WSTe (P-6m2); HSEsol (remark: doubtful: the step to a band edge, which was taken from another method's bands, may not hold here); calculated energy band gap 0.00 eV
Zn4SnS6 (Cc); HSE06@PBE; calculated energy band gap 2.20 eV